Calculated properties

When AlGa3PAs3 (Pmm2) is calculated with r2SCAN+rVV10 (remark: doubtful: it includes the strain energy of another functional's geometry), the ΔEf is -0.50 eV atom⁻¹.
We ran GGA-PBEsol on Sc2GeSe4 (Fd-3m) and found that its ΔEf is -1.23 eV atom⁻¹.